Simulation summary

Task: estimate the rev-vdW-DF2 result for InCl3/TiN(100), clean surface (intact molecule, surface coverage 0.86 nm^-2) (remark: the same calculation in r2SCAN+rVV10 missed its lab check; partly dissociated, with a bond stretched by over 18%; counts from the monomer, though the vapour can be largely dimers).
Answer: E_slab+ads − E_slab − E_ads,free -3.98 eV

Task: estimate the GGA-PBEsol result for the band of the antisymmetric deformation of CH3 bonded to Si (6 modes per cell) at the reacting site after the step Si-H* + SiMe3(NMe2) → Si-SiMe3* + HNMe2 on H-terminated Si(110) (one H per surface Si atom) (computational cell 1.3 nm² in area) (remark: the product may have lower forms).
Answer: harmonic band position averaged over modes with intensities as weights 1370 cm-1

Task: estimate the r2SCAN ΔSCF on r2SCAN+rVV10 geometries result for a Cl atom (bonded to B) of intact adsorbed BCl3 on α-cristobalite SiO2(101) with 4.9 single silanols per nm² (coverage 0.61 per nm²) (remark: not checked against measurements).
Answer: Cl 2p3/2 BE shift (reference: Cl attached to B in BCl3 vapor) -2.08 eV, initial-state contribution to the Cl 2p3/2 core-level shift relative to Cl bonded to B in gas-phase BCl3 -1.38 eV and Cl 2p3/2 final-state shift (screening part only) vs. B-bonded Cl in BCl3(g) -0.70 eV

Q: What does HSE06 ΔSCF on r2SCAN geometries give for an O atom (neighbours Zn at 1.90 Å (which has 4 O), Zn at 2.01 Å (4 O), In at 2.09 Å (5 O), In at 2.12 Å (6 O); 3.67 Å from the defect) at an O vacancy holding one H (charge +1; as H on metal; the missing O was bonded to 2 Ga and 2 Zn; nearest metals Zn at 1.7 Å, Ga at 1.7 Å, Ga at 2.3 Å, Zn at 2.6 Å and Zn at 3.6 Å) in amorphous InGaZnO4 (remark: not checked against measurements; a learned potential made the glass; without the cell's charged background, about 0.2 eV higher per unit of positive charge)?
A: The O 1s BE shift vs. mean O BE of the defect-free film is -0.26 eV.

Q: What does HSE06 on r2SCAN+rVV10 geometries give for gallium-doped wurtzite Al0.75Sc0.25N (16.7% of cation sites) ((0001) film, +1% biaxial strain, one Al28Sc12Ga8N48 SQS) (remark: this method missed its lab check)?
A: The computed band gap (counting any defect levels) is 4.60 eV.

Q: What does r2SCAN+rVV10 give for c-CeO2(100) (fluorite, Fm-3m, free-standing slab, 6 cation layers) (clean surface) (remark: not checked against measurements)?
A: The mean Bader charge of the cations in cation layer 1, counted inward from the surface and averaged over the two faces is 2.32 e, the mean Bader charge of the cations in cation layer 2, counted inward from the surface and averaged over the two faces is 2.38 e and the mean Bader charge of the cations in cation layer 3, counted inward from the surface and averaged over the two faces is 2.38 e.

Task: estimate the rev-vdW-DF2 result for SiHCl bound to the Si-terminated (210) face of TiSi (unit cell with b < c < a).
Answer: shortest bond between an Si atom of the adsorbate and an Si atom of the surface 2.46 Å, smallest bond length between Si of the adsorbate and Ti of the surface 2.48 Å, smallest bond length between Cl of the adsorbate and Ti of the surface 2.50 Å, d_Si–H of the adsorbed species 1.50 Å and d_Si–Cl of the adsorbed species 2.27 Å

Q: What does harmonic transition-state theory on optB88-vdW//rev-vdW-DF2 give for SiH2I* → SiH2* + I* on the Si-terminated NiSi2(111) surface (remark: the same calculation in rev-vdW-DF2 missed its lab check on barriers; no saddle, as the path falls straight to the products)?
A: The log10 of the forward rate constant in s⁻¹ at 200 °C is 7.2, the log10 of the forward rate constant in s⁻¹ at 300 °C is 8.1, the log10 of the forward rate constant in s⁻¹ at 400 °C is 8.7 and the log10 of the reverse rate coefficient in s⁻¹ per surface site at 300 °C, for unit coverages of the reacting species is 7.5.

Task: estimate the ωB97M-V/C-PCM//B3LYP-D4 result for the aqueous-phase oxidation of Ge(OH)3-SiH3 (a cluster representing SiGe) at the Ge-Si bond by the HO2⁻ ion (extra explicit H2O: 3, etchant: 1 mol/L, path: alternative to lowest found, mechanism: multistep oxidation) (remark: this method missed its lab check; ωB97M-V's barriers for Ge and SiGe are far above those from measured etch rates).
Answer: ΔG‡ at 25 °C (maximum rise in G from the reactants or any prior minimum) 83.1 kJ mol⁻¹

Q: What does transition-state theory on RPBE with r2SCAN+rVV10's prefactor give for an isolated Cu adatom at an Mg-alloyed A-type step edge on Cu(111) (Mg in alternate edge sites) (remark: the same calculation in r2SCAN+rVV10 missed its lab check on barriers; the adatom is metastable, as it's lower once it enters or rearranges the surface; the added element's arrangement is assumed; only a scale, as the barrier is under 3 kT)?
A: The terrace hopping rate per path at 100 °C is 1.4e+11 s⁻¹, the terrace hopping rate per path at 250 °C is 2.9e+11 s⁻¹ and the terrace hopping rate per path at 400 °C is 4.5e+11 s⁻¹.

Task: estimate the ωB97M-V/SMD//B3LYP-D4 with 12 explicit outer waters result for the aqueous [Ni(H2P2O7)(H2O)5] complex (octahedral, triplet, ligand bound by 1 phosphoryl O, protonated at phosphoryl O ×2; ligand, in any protonation state: pyrophosphate).
Answer: combined IAO charge of all outer-sphere H2O molecules 0.16 e

Task: estimate the r2SCAN+rVV10 result for Tm-doped tetragonal (P42/nmc) HfO2 with Tm on 12.5% of cation sites and compensating vacancies on 3.12% of O sites (relaxed lattice parameters and positions (zero stress), one Hf28Tm4O62 SQS, no configurational averaging) (remark: not checked against measurements; the tetragonal cell is distorted, and is tetragonal only on average; the atoms moved further after the cell was relaxed, which leaves some stress; nearer to cubic than to tetragonal; 4f levels left out).
Answer: computed band gap (counting any defect levels) 4.72 eV

Q: What does r²SCAN give for interstitial H in amorphous In-Ga-Zn oxide (In:Ga:Zn = 3:1:2) (charge -1, as a hydroxyl whose O is bonded to Zn at 2.08 Å, In at 2.24 Å, In at 2.24 Å, with the next O 2.22 Å from H) (remark: a learned potential made the glass; this method's wavenumbers just missed their lab check)?
A: The harmonic vibrational frequency of the O-H stretch is 3631 cm-1, the bond length d(O-H) is 0.971 Å and the Bader charge of the hydrogen atom is 0.56 e.

Task: estimate the PBEsol ΔSCF on r2SCAN+rVV10 geometries result for a Pt atom (bonded to 4 O) of gaseous bis(acetylacetonato)platinum (Pt(acac)2) (single molecule in vacuum) (remark: its lab check passed, but lacked some of these elements; less sure for a transition metal in a compound).
Answer: core-level Pt 4f7/2 binding-energy shift (relative to Pt bonded to 8 C in gaseous Pt(MeCp)Me3) -0.66 eV

Task: estimate the rev-vdW-DF2 result for CH2CHC(CCH)CHC adsorbed on the Ru (10-15) facet.
Answer: smallest bond length between C of the adsorbate and Ru of the surface 2.02 Å and longest intra-adsorbate C-C bond length 1.48 Å

Q: What does transition-state theory on optB88-vdW//r2SCAN+rVV10 give for (benzene)(1,3-cyclohexadiene)ruthenium adsorbed on clean Mo(110) (in-plane cell area 1.12 nm², pressure of the gas 10 Pa) (remark: not checked against measurements; crowded by its periodic images; the adsorbed molecule has a nearly broken bond)?
A: The lg θ_eq for molecular adsorption at 250 °C, with no reactions considered is 0.0.

Q: What does GGA-PBEsol give for the band of the Ga-F stretch of F bonded to Ga (6 modes per cell) on GaN(10-10), with one F on each top Ga and one H on each top N (computational cell 1.0 nm² in area) (remark: not checked against measurements; rough, from few k-points)?
A: The integrated IR absorption intensity per cell, summed over both in-plane polarisations is 480 km/mol.

Q: What does r²SCAN give for Si3Ge (P-4m2) with P on 1.56% of the Ge sites (1.9×10²⁰ cm⁻³) (ordered alloy, periodic array of neutral dopants, at the undoped r2SCAN lattice, no spin-orbit coupling) (remark: not checked against measurements)?
A: The Fermi level relative to the conduction band minimum in the rigid-band model of the undoped host with the same number of electrons is 0.226 eV and the rigid-band density of states at the Fermi level of the undoped host at the same electron concentration is 2.1e+21 per eV per cm³.

Q: What does transition-state theory on r2SCAN+rVV10 give for the ligand transfer F* + Si(CH3)4 → CH3* + SiF(CH3)3, which hands CH3 to a top Al atom (originally bonded to 3 O and 3 F) on fluorinated α-Al2O3(0001) with 15.3 F/nm² (periodic surface cell, 1.37 nm² in area) (remark: this method missed its lab check on barriers; a surface atom is also pulled from its site)?
A: The lg(k/s⁻¹) at 150 °C, reactant already adsorbed is -26.9, the lg(k/s⁻¹) at 250 °C, reactant already adsorbed is -19.1 and the lg(k/s⁻¹) at 350 °C, reactant already adsorbed is -13.9.

Task: estimate the r2SCAN+rVV10//rev-vdW-DF2 result for the reaction Ir(EtCp)(cod)* + O* → Ir(EtCp)* + cyclo[CH(O)CH2CH2CHCHCH2CH2CH]* on Ir(111) (cod: 1,5-cyclooctadiene) (remark: this method puts whole depositions too far uphill).
Answer: ΔE_rxn (species adsorbed separately) -2.30 eV

Q: What does scalar-relativistic CCSD(T) give for an isolated pair of neutral K and V atoms (lowest electronic state found, relative to the separate atoms) (remark: not checked against measurements)?
A: The interaction potential at an internuclear distance of 1.2 Å is 36.47 eV, the interaction potential at an internuclear distance of 1.3 Å is 24.84 eV, the interaction potential at an internuclear distance of 1.4 Å is 16.93 eV, the interaction potential at an internuclear distance of 1.5 Å is 11.47 eV, the interaction potential at an internuclear distance of 1.6 Å is 7.756 eV and the interaction potential at an internuclear distance of 1.8 Å is 3.659 eV.

Q: What does transition-state theory on optB88-vdW//r2SCAN+rVV10 give for the reaction Hf(NMe2)4 → C8H23HfN4* + H* (by C-H scission; Hf(NMe2)4 = tetrakis(dimethylamido)hafnium) on model Ru native oxide: disordered RuO2 overlayer on Ru(0001), 3.8 OH per nm² (in-plane cell area 1.57 nm², pressure of the gas 10 Pa) (remark: r2SCAN+rVV10 missed its lab check on sticking probabilities; a structure isn't fully relaxed; includes a change of the surface's moments; includes a rearrangement of the surface; its electronic state is in doubt; one patch of a glass that a learned potential made; with estimated vibrations)?
A: The log10 k_fwd (k_fwd in s⁻¹, adsorbed reactant) at 250 °C is 4.3.

Q: What does LAK on r2SCAN geometries give for a Zn atom (bonded to 4 O; 3.98 Å from the defect) at an O vacancy (charge 0; the missing O was bonded to 4 In; nearest metals In at 1.7 Å, In at 1.9 Å, In at 2.4 Å, In at 2.7 Å and In at 3.6 Å) in amorphous In-Ga-Zn-O (In:Ga:Zn = 2:1:1) (remark: such values missed their lab check; a learned potential made the glass)?
A: The C_Q(⁶⁷Zn) is 19.5 MHz.

Task: estimate the ωB97M-V//r2SCAN+rVV10 result for the reaction N-H* + HfCp(NMe2)3 → N-Hf(C5H5)(NMe2)2* + HNMe2 (HfCp(NMe2)3 = (cyclopentadienyl)tris(dimethylamido)hafnium) at a full inhibitor layer of methanesulfonic acid (bound by MeSO3H + NH2* → CH3SO3* + NH3; 3.4 per nm²) on NH2/NH-terminated amorphous Si3N4 (4.3 NH2/nm², 4.3 NH/nm²) (1.16 nm² of surface per supercell) (remark: not checked against measurements; a spectator ligand has slipped on or left its metal; its edge-sharing tetrahedra may be unusually reactive; one patch of a glass that a learned potential made; the slab has a lower form).
Answer: reaction energy from the separated reactants to the adsorbed products 1.19 eV and reaction energy including product desorption, relative to the separated reactants 1.43 eV

Task: estimate the r²SCAN result for vanadium (V, which isn't a vacancy) on Ta's site in rock-salt TaC in Fm-3m (remark: not checked against measurements).
Answer: V_rel -2.6 Å³, on-site magnetic moment of the solute 1.3 Bohr magnetons, difference in total spin moment between the defective and perfect supercells, M(defect) − M(perfect) 1.3 Bohr magnetons, slope of the defect formation energy versus biaxial strain in the (001) plane (tensile positive) 89 meV/% and slope of defect formation energy vs. axial tensile strain, uniaxial stress in the [100] direction 38 meV/%

Task: estimate the RPBE//rev-vdW-DF2 result for CN overlayer on δ-Ni2Si(100) with Ni termination (Miller indices for b < a < c) (slab area 1.05 × 10⁻¹⁴ cm² per cell) (remark: not checked against measurements; the surface itself rearranges; at best metastable in rev-vdW-DF2; may be far too high, as forms that rebuild the surface were set aside).
Answer: mean formation energy per adsorbate at 11.5 per nm², referenced to CH4(g), NH3(g) and H2(g) 3.76 eV

Task: estimate the TASK result for WAlB MAB phase (remark: not checked against measurements).
Answer: specific Sharvin conductance, (111) plane 0.365 ×10¹⁵ S/m² and orientation-averaged ballistic conductance per unit area 0.316 ×10¹⁵ S/m²

Task: estimate the ωB97M-V//r2SCAN+rVV10 result for SiMe3(NMe2) adsorbed on hydroxylated β-Ga2O3(010), with 5.8 terminal OH and 5.8 bridging OH per nm² (coverage 0.73 per nm², intact) (remark: not checked against measurements).
Answer: E_slab+ads − E_slab − E_ads,free -0.91 eV

Q: What does LDA give for polar Pca2₁ Hf0.5Zr0.5O2 containing B on 6.25% of cation sites together with compensating O-site vacancies on 1.56% of O sites (zero stress, one Hf15Zr15B2O63 SQS supercell, coherent switching, oxygen moving across the cation planes, Pbcm pathway) (remark: the same calculation in r2SCAN+rVV10 missed its lab check; real films switch at far lower fields)?
A: The E_c,int from the path's maximum slope, forward direction is 28.9 MV/cm and the backward intrinsic coercive field (maximum-slope estimate from the switching path) is 21.9 MV/cm.

Task: estimate the LDA result for rutile TiO2 with 1 Si for Ti in 8 formula units ((101) film clamped to the lattice of MoO2, space group P1, the ideal rutile cell's axes) (remark: the same calculation in r2SCAN+rVV10 missed its lab check; the cell is polar, so this may be a frozen ferroelectric's response; r2SCAN+rVV10 missed a lab check of how strain shifts anatase's soft mode; undoped rutile TiO2 comes out much too soft).
Answer: frequency of the a-polarised soft phonon 91 cm-1, frequency of the soft mode polarized along b 53 cm-1, soft-mode frequency ω_s in the c direction 111 cm-1, relative weight of the soft mode in the phonon part of the permittivity (E ∥ a) 0.12, fraction of the b-axis ionic permittivity due to the soft mode 0.16 and relative contribution of the soft mode to the lattice dielectric constant along c 0.22

Task: estimate the r2SCAN+rVV10 on rescaled r2SCAN geometries result for the bound vacancy–fluorine pair in Pt in Fm-3m (F coordinated by 12 Pt, vacancy formation energy included, F referenced to gas-phase F2) (remark: not checked against measurements; run without spin, though r2SCAN would give the crystal moments).
Answer: E_sol (no ZPE) 0.25 eV and solution energy including r2SCAN zero-point energy 0.24 eV

Task: estimate the harmonic transition-state theory on optB88-vdW//rev-vdW-DF2 result for the reaction Co(iPr-amd)* → Co* + iPr-amd* on Si-terminated CoSi2(111) (iPr-amd: N,N'-diisopropylacetamidinate) (remark: the same calculation in rev-vdW-DF2 missed its lab check on barriers; the saddle has no imaginary mode on a rigid slab).
Answer: log10 of the forward rate constant in s⁻¹ at 200 °C 0.0, log10 of the forward rate constant in s⁻¹ at 300 °C 2.1, log10 of the forward rate constant in s⁻¹ at 400 °C 3.6 and log10 of the reverse rate coefficient in s⁻¹ per surface site at 300 °C, for unit coverages of the reacting species 6.7